Calculated properties

At the r²SCAN level, PdRb₂Se₂ (Immm) shows a ρ of 4.88 g/cm^3, an E_hull (compound itself excluded from the hull) of -42 meV per atom and an atomisation energy per atom of 3.18 eV atom⁻¹.
According to r2SCAN+U+rVV10, Mn₂Rb₂HCl₅ (P4/mmm) has a ρ of 3.30 g/cm^3 and an E_hull (compound itself excluded from the hull) of 23 meV per atom.
At the r²SCAN level, Al₃InO₃N₂ (P6₃mc) shows a ρ of 4.71 g/cm^3, an E_hull (compound itself excluded from the hull) of 107 meV per atom and an atomisation energy per atom of 5.59 eV atom⁻¹.
According to r²SCAN, Al₂ZrSc (P4/mmm) has a ρ of 4.11 g/cm^3, an E_hull (compound itself excluded from the hull) of 52 meV per atom, an atomisation energy per atom of 4.68 eV atom⁻¹ and a density of states at the Fermi energy of 0.71 per eV per atom.
At the r²SCAN level, Mo₉H₁₁ (R3̄m) shows a ρ of 8.84 g/cm^3, an E_hull (compound itself excluded from the hull) of 19 meV per atom, an atomisation energy per atom of 3.80 eV atom⁻¹ and a density of states at the Fermi energy of 0.37 per eV per atom.
At the GGA-PBE level, V₅C₄P (P6₃/mmc) (spin-restricted) shows a ρ of 5.65 g/cm^3, an atomisation energy per atom of 6.71 eV atom⁻¹ and a density of states at the Fermi energy of 0.66 per eV per atom.
According to r2SCAN+rVV10, Cu₂TlS₂ (I4/mmm) has a ρ of 7.01 g/cm^3, an E_hull (compound itself excluded from the hull) of -19 meV per atom, an atomisation energy per atom of 3.71 eV atom⁻¹ and a density of states at the Fermi energy of 0.50 per eV per atom.
At the GGA-PBEsol level, NiCo2S4 (Imma) shows a ρ of 5.22 g/cm^3 and a density of states at the Fermi energy of 0.42 per eV per atom.
At the r2SCAN+U level, CoRbO₂ (Pna2₁) shows a ρ of 4.45 g/cm^3 and an E_hull (compound itself excluded from the hull) of 5 meV per atom. Experiment gives CoRbO2 (orthorhombic, Pbca) a density of 4.46 g/cm³ (powder, directly measured, not X-ray density).
According to r²SCAN, RbFeO2 (P63/mmc) has a ρ of 3.73 g/cm^3, an E_hull (compound itself excluded from the hull) of 15 meV per atom and an atomisation energy per atom of 4.54 eV atom⁻¹.
At the r2SCAN+U level, ZnMn3Fe2O8 (Imm2) shows a ρ of 5.08 g/cm^3 and an E_hull (compound itself excluded from the hull) of 29 meV per atom.
At the r²SCAN level, HgMn (P4/mmm) shows a ρ of 11.62 g/cm^3, an E_hull (compound itself excluded from the hull) of 41 meV per atom, an atomisation energy per atom of 1.80 eV atom⁻¹ and a density of states at the Fermi energy of 0.46 per eV per atom.